Computed values

Si(100)-(2×1) surface with every surface dimer terminated by one Cl per atom, etch step (*Si)2SiCl2 + Cl2(g) → (*Si)SiCl3 + *SiCl (Cl2 breaking the Si-Si back bond; once the site has reacted with 1 Cl2), 1.18 nm^2 surface supercell; ωB97M-V//r²SCAN+rVV10 (remark: not checked against measurements; includes the strain of a crowded layer); energy of adsorption before the reaction step (negative if bound): -0.21 eV; ΔE from the separated reactants to the product: -2.90 eV
(701) Cu surface (Fm-3m), stepped surface with (100) terraces, unreconstructed; RPBE on rescaled PBEsol geometries (remark: not checked against measurements); surface formation energy: 1.3 J/m² [lab value: Cu (Fm-3m): mean surface energy 1.67 J/m² (near melting point)]
Al8 Cu4 Y1 (I4/mmm), r2SCAN lattice parameters and atomic positions; HSE06 + Boltzmann transport with a constant mean free path (remark: the same calculation in r2SCAN missed its lab check); Hall carrier concentration nH at 295 K (from the magnitude of the mean RH): 6.66 ×10²² cm⁻³; Hall mobility per nm of mean free path at 295 K: 0.525 cm²/Vs
dangling bond on an Al atom bonded to three N, near Si3N4/polar-Al0.25Ga0.75N interfaces, 0.7 Å into the Al0.25Ga0.75N from interface 1, the metal face, (0001), of Al0.25Ga0.75N against Si3N4, total charge 0, reaction: Al-H + H′2 → Al-H′ + HH′; RPBE (remark: one path at one site in one model; not checked against measurements); EFS − EIS: 0.00 eV
O vacancy with added H near the amorphous HfO2/amorphous In3GaZn2O8 interface, at a depth of 0.5 Å in amorphous In3GaZn2O8 from interface 1; HSE06 hybrid DFT (remark: one site in one model; the passivant doesn't stay bonded at the defect; not checked against measurements); Eb (positive if bound) vs. interstitial H 6.3 Å into amorphous In3GaZn2O8, EF at the conduction band minimum of amorphous In3GaZn2O8: -0.15 eV
the gas-phase dissociative ionization e⁻ + HfF4(NCMe) → HfF4⁺ + MeCN + 2 e⁻, NCMe: acetonitrile; ωB97M-V//ωB97X-D3(BJ) (remark: not checked against measurements); reaction threshold energy from thermochemistry at 0 K: 14.85 eV
native copper oxide modeled as Cu2O(100) with 5.6 bridging OH nm⁻², reaction C3H9OSi* + H* → C3H10OSi at a full inhibitor layer of (dimethylamino)trimethylsilane (bound by SiMe3(NMe2) + H* → SiC3H9* + C2H7N; 2.8 per nm²), simulation cell cross-section 1.43 nm²; rev-vdW-DF2//r²SCAN+rVV10 (remark: r2SCAN+rVV10 missed its lab check on layers' densities and losses; a lower path may exist; an unconfirmed saddle); energy barrier to reaction: 1.85 eV
gas-phase reaction TiCp(NEt2)3 → TiCp(NEt2)2 + NEt2; a collision-limit estimate on r²SCAN-D4//PBE0-D3(BJ) (remark: not checked against measurements); log10 of the upper limit to the high-pressure-limit rate constant (s⁻¹) at 200 °C: -6.5; log10 of the upper limit to the high-pressure-limit rate constant (s⁻¹) at 300 °C: -1.7; log10 of the upper limit to the high-pressure-limit rate constant (s⁻¹) at 400 °C: 1.7
SH⁻ + La DEA channel of gaseous La(SH); PBE0-D3(BJ)//ωB97X-D3(BJ) (remark: not checked against measurements; an atom's spin-orbit lowering may be too small); reaction threshold energy from thermochemistry at 0 K: 1.62 eV
an extra Pb atom in fluorosilicate glass (SiOF) with 7% F, charge 0, mean over cells' lowest sites; r2SCAN meta-GGA (remark: this method missed its lab check; the glass is a bond-switching model); minimum interatomic distance to Pb: 2.91 Å
one additional Cl atom incorporated in an amorphous Ti35Si22N43 matrix, in one cell, at the highest saddle of the easiest endless path, with nearby atoms Ti 2.28, Si 2.48, Ti 2.53, N 2.55, N 2.60, Ti 2.63, Ti 2.68 Å away; r2SCAN meta-GGA (remark: a learned potential made the glass; no mode is imaginary here, as the unstable one also moves the host); frequency of the lowest of three localized Cl vibrations with the host held fixed: 219 1/cm; ν2 of Cl (fixed host, ν1 ≤ ν2 ≤ ν3): 242 1/cm; ω_max of the three Cl vibrational modes in the frozen-host approximation: 353 1/cm
the Σ43 (335)[1-10] symmetric tilt grain boundary in fcc Rh; DFT (PBEsol) (remark: not checked against measurements; a lower structure may exist; may depend on the cell's size); work of separation, W_sep: 4.20 J/m²
hydroxylated h-La2O3(0001) with 10.0 OH nm⁻², reaction OH* + aniline → NHPh* + H2O, lateral cell area 1.20 nm², under 10 Pa of gas; transition-state theory on r²SCAN+rVV10 (remark: not checked against measurements; the slab has a lower form; the surface has many forms, and lower ones may exist); Ea,des of the gaseous product at 250 °C (Arrhenius): 1.34 eV; log10 of the pre-exponential factor for product desorption in s⁻¹ at 250 °C: 16.8; common logarithm of k_des in s⁻¹ for the volatile product at 250 °C: 4.0
gas-phase dissociative electron attachment e⁻ + VO(OiPr) → V(OiPr)⁻ + O; B2GP-PLYP-D3(BJ)//ωB97X-D3(BJ) (remark: not checked against measurements); reaction threshold energy from thermochemistry at 0 K: 5.97 eV
magnesium- and silicon-codoped wurtzite AlN, with 8.33% and 8.33% of cation sites occupied, respectively, (0001) layer biaxially strained by +2%, one Al40Mg4Si4N48 quasirandom cell, no configurational averaging; r²SCAN+rVV10; ECN of Al: 3.9; mean bond distance of Al to its bonded neighbours: 1.904 Å; ECN of Mg: 4.0; mean bond distance of Mg to its bonded neighbours: 2.049 Å; ECN of Si: 3.9; mean bond distance of Si to its bonded neighbours: 1.793 Å
Mo(110) (bare) versus β-phase Si3N4(0001) terminated by OH at 6.0 per nm² and NH at 6.0 per nm², initial uptake of MoCl5 after the inhibitor pyridine (100 Pa; a full layer wherever it stays), precursor partial pressure 10 Pa; transition-state theory on rev-vdW-DF2//r²SCAN+rVV10 (no better than guessing on published processes) (remark: this method missed its lab check on sticking probabilities; first steps on ideal surfaces, not a film's selectivity; the slab has a lower form; this approach missed its lab check on selectivity; uptake on Mo(110) may be too high; uptake on hydroxylated Si3N4 may be too high); log₁₀(r(Mo(110))/r(hydroxylated Si3N4)), T = 250 °C: 6.5
In-doped wurtzite GaN with In on 8.33% of cation sites, (0001) monodomain film, in-plane biaxial strain -3%, a single quasi-random Ga44In4N48 configuration; DFT (PBEsol) (remark: the same calculation in r2SCAN+rVV10 missed its lab check); effective d33 of a film clamped by its substrate, along the film normal: 1.13 pm/V
F on O's site in amorphous In-Ga-Zn oxide (In:Ga:Zn = 5:1:3), at an O site originally bonded to Zn at 1.91 Å, Zn at 1.98 Å, In at 2.29 Å, In at 2.50 Å; HSE06 (relaxed in HSE06) (remark: a learned potential made the glass; not checked against measurements; one site in one model; includes a lasting rearrangement of the glass); energy of the oxygen vacancy filling reaction with half a molecule of F2 (defect charge 0 unfilled and +1 filled, Fermi level at the conduction band minimum, negative if favoured): -5.51 eV; energy of the oxygen vacancy filling reaction with half a molecule of F2 (defect charge +2 unfilled and +1 filled, Fermi level at the conduction band minimum, negative if favoured): -4.40 eV
shorted metal-ferroelectric-metal structure of Pca2_1 Hf0.5Zr0.5O2(001) with Ti-terminated TiN(111) as top and bottom electrodes, 8 cation planes thick, ordered alloy, rock-salt TiN strained to fit the film, abrupt single-domain model, polarization counted from cubic fluorite, with 1/6 O removed for each outermost cation at its top interface, polarized toward the top interface; spin-polarized r²SCAN+rVV10 on geometries relaxed without spin (remark: not checked against measurements; the reference film became distorted at an interface; includes any change in the interface's reconstruction); formation energy of the O-deficient interface from the stoichiometric one, referenced to O2 at 0 K without correction: 6.62 eV per O removed
reaction [Fe(C6H6O7)(H2O)4]⁺ ⇌ [Fe(C6H5O7)(H2O)3] + H2O + H⁺ in aqueous solution, ligand, in any protonation state: citrate; LC-ωPBE-D3(BJ)/SMD//B3LYP-D4 with no outer waters and a literature proton hydration energy (remark: the same calculation in ωB97M-V/SMD missed its lab check; the method's mean absolute error on like measurements is 4.1 log units); acid dissociation constant (pKa) at 25 °C: -1.9
methylated amorphous SiO2 with 2.8 Si-CH3/nm² and 1.4 OH/nm² (model of SiOCH), reaction O-H* + RuCp2 → O-Ru(C5H5)* + CpH (RuCp2 = bis(cyclopentadienyl)ruthenium) at a full inhibitor layer of acetic acid (bound by AcOH + OH* → C2H3O2* + H2O; 0.7 per nm²), simulation cell cross-section 1.45 nm²; r²SCAN+rVV10 (remark: not checked against measurements; one patch of a glass that a learned potential made; the slab may have a lower form); TS energy relative to separated reactants: 1.96 eV; activation energy from the adsorbed state: 2.53 eV; ΔE‡ shift of the TS level by the inhibitor (inhibited − uninhibited, best site on each): 0.62 eV; ΔEr for forming the adsorbed products from the non-interacting reactants: 1.11 eV; reaction energy from the separated reactants to the separated products: 2.62 eV
amorphous In-Ga-Zn-O (In:Ga:Zn = 1:3:2), Zn atom (bonded to 5 O; 3.95 Å from the defect) at an O vacancy (charge 0; the missing O was bonded to 2 In, 1 Ga and 1 Zn; nearest metals In at 1.4 Å, Ga at 1.6 Å, In at 2.5 Å, Zn at 2.6 Å and Ga at 3.7 Å); LAK on r²SCAN geometries (remark: such values missed their lab check; a learned potential made the glass; the sign means little, as η is near 1); ⁶⁷Zn quadrupole coupling constant (C_Q): -8.3 MHz
aqueous speciation reaction [Ti(OH)4(H2O)2] + CH2O2 = [TiO(CHO2)(OH)(H2O)3] + H2O, ligand, in any protonation state: formate; ωB97M-V/C-PCM//B3LYP-D4 with no outer waters (remark: not checked against measurements, and ωB97M-V/SMD's mean absolute error on binding constants is 8.1 log units); log K at 25 °C: 1.7
Ga1 N1, Va_N-H_i pair, ground-state configuration in each charge state; r2SCAN meta-GGA (remark: not checked against measurements); V_rel (q = 0): 1.8 Å³; biaxial strain coefficient of the formation energy, (001) plane, tensile strain positive, charge state q = 0: -59 meV/%; rate of change of the formation energy with uniaxial-stress tensile strain along [100], q = 0, lowest value over orientations: -39 meV/%; maximum ∂E_form/∂ε over orientations, uniaxial tension along [100] with lateral relaxation, charge state 0: 19 meV/%
defective SrTiO3 in the perovskite structure with 1 Sr vacancy and 2 Ti-site Nb per 8 f.u., lowest-energy configuration found, zero stress, space group P2; r²SCAN+rVV10 (remark: not checked against measurements); average Sr–ligand bond length: 2.720 Å; length of the shortest bond to any strontium atom: 2.594 Å; ECoN(Sr): 11.1; maximum Sr displacement from the ideal position: 0.20 Å; average Nb–ligand bond length: 1.972 Å; length of the shortest bond to any niobium atom: 1.899 Å
N–Se pair (neutral atoms, isolated), zero of energy at infinitely separated atoms, lowest electronic state obtained; scalar-relativistic LDA (remark: not checked against measurements); pair potential V(r) at r = 1.5 Å: -4.813 eV
O-site-doped ZnO (P63mc, [H]/([H]+[O]) = 2.78%, N_H = 1.2×10²¹ cm⁻³), regular array of uncharged dopant atoms, r2SCAN-optimized cell of the undoped host, site point group 3m, spin-orbit effects omitted; r2SCAN meta-GGA (remark: not checked against measurements; another form is close in energy, and other methods may prefer it); free-electron count per dopant: 1
amorphous In-Ga-Zn-O (In:Ga:Zn = 5:1:6), Zn atom (bonded to 4 O; 3.70 Å from the defect) at an O vacancy holding one H (charge -1; as H on metal; the missing O was bonded to 1 In and 3 Zn; nearest metals Zn at 1.6 Å, Zn at 1.8 Å, In at 2.0 Å, Zn at 2.2 Å and Zn at 3.1 Å); r2SCAN meta-GGA (remark: not checked against measurements; a learned potential made the glass; it may ionize in a larger cell; metals trap two of the electrons, and in HSE06 such forms are almost never as stable as charge +1; without the cell's charged background, about 0.2 eV higher per unit of positive charge; with the core hole its sign may differ); initial-state Zn 1s core-level binding energy shift relative to the Zn average in the defect-free film: 0.01 eV; initial-state chemical shift of the Zn 1s XPS binding energy from the same atom's defect-free value: -0.14 eV
electron-impact ion-pair formation from gas-phase SnI2 giving SnI⁺ and I⁻; B2GP-PLYP-D3(BJ)//ωB97X-D3(BJ) (remark: not checked against measurements); reaction threshold energy from thermochemistry at 0 K: 6.72 eV
an O vacancy near the interface of amorphous HfO2 on amorphous SiO2, 0.3 Å into the amorphous HfO2 from interface 1; HSE06 hybrid DFT (remark: one site in one model; shallow levels aren't counted; a lower structure may be missing); energetically favored charge state with the Fermi level at the top of the valence band of amorphous HfO2: 2 e; charge state of lowest formation energy at the conduction band minimum of amorphous HfO2: 0.00 e
aqueous species Ga(C7H6N2)(H2O)5³⁺, octahedral, singlet, ligand bound by 1 ring N, protonated at ring N; ligand, in any protonation state: benzimidazole; B3LYP-D4/C-PCM with no outer waters; highest vibrational wavenumber in the harmonic approximation: 3789 1/cm
gaseous ReO3Me, name: methyltrioxorhenium; ωB97M-V//ωB97X-D3(BJ) (remark: not checked against measurements; unsure, as CCSD(T) disagrees); vertical detachment energy of the anion: 2.00 eV